First-principles data

Calculations on K_i in ordered GeSe0.25S0.75 (No. 2) (ordered phase of the alloy) with DFT-HSE06 (remark: the guest may have taken a host atom's site; this charge state isn't settled) yield a d_min(K–S), q = +1 of 2.97 Å, a d_min(K–S), q = 0 of 3.00 Å and a d_min(K–S), q = -1 of 3.00 Å.